DFT results

When Zr8C3N2 (C2/m) is calculated with r²SCAN, the 450 nm reflectance is 40 %, the 550 nm reflectance is 49 %, the 633 nm reflectance is 53 % and the 650 nm reflectance is 53 %.
We ran HSE on SrCu2TiS4 (I222) and found that its computed VBM–CBM gap is 1.29 eV.
When Cs4Y3USe8 (No. 166) is calculated with r2SCAN+rVV10, the net spin moment is 0.19 Bohr magnetons per atom.
We ran r²SCAN on La2Rh3In5 (Cmc21) and found that its mean Bader atomic volume of lanthanum is 22.1 Å3, its mean Bader atomic volume of rhodium is 23.2 Å3 and its mean Bader atomic volume of indium is 21.8 Å3.
When Zr6RuRh5 (Cmmm) is calculated with r²SCAN, the imaginary part of the interband dielectric function at 0.5 eV is 65, the imaginary part of the interband dielectric function at 0.75 eV is 31, the imaginary part of the interband dielectric function at 1 eV is 22, the imaginary part of the interband dielectric function at 1.25 eV is 19, the imaginary part of the interband dielectric function at 1.5 eV is 14 and the imaginary part of the interband dielectric function at 2 eV is 12.
When Sc2HfIr5B2 (No. 127) is calculated with r²SCAN, the 3d-projected electron count per Sc site in the occupied bands is 1.8, the scandium 3d band centre (filled states only, Fermi level at zero) is -3.18 eV, the 5d-projected electron count per Hf site in the occupied bands is 3.0, the hafnium 5d band centre (filled states only, Fermi level at zero) is -3.58 eV, the 5d-projected electron count per Ir site in the occupied bands is 7.9 and the iridium 5d band centre (filled states only, Fermi level at zero) is -3.79 eV.
We ran r²SCAN on EuAgTiO4 (No. 57) and found that its L* is 48, its color coordinate a* is 1, its CIELAB b* is -3 and its chroma C* is 3.
When Pb2In2Si2O9 (Pna21) is calculated with r2SCAN + SOC, the r2SCAN gap with SOC is 3.59 eV.
When SrYPd4 (No. 216) is calculated with r²SCAN, the enthalpy of formation is -0.69 eV/atom.
We ran r²SCAN on CaRu3B2 (No. 191) and found that its unscreened Drude ħω_p is 4.69 eV, its minimum unscreened plasma energy over polarizations is 3.75 eV, its lowest-energy plasmon is 10.19 eV, its localized surface plasmon resonance quality factor −ε1/ε2 at 633 nm is 0.35, its solar absorptance αs (opaque) is 39 % and its fraction of daylight transmitted by a 10-nm-thick film is 40 %.
We ran r2SCAN+rVV10 on V2S (No. 129) and found that its mean Bader atomic volume of vanadium is 11.7 Å3 and its mean Bader atomic volume of sulfur is 19.4 Å3.
When Ni6In2C (No. 123) is calculated with r²SCAN, the average QTAIM charge of Ni is -0.01 e, the average QTAIM charge of In is 0.54 e and the average QTAIM charge of C is -1.02 e.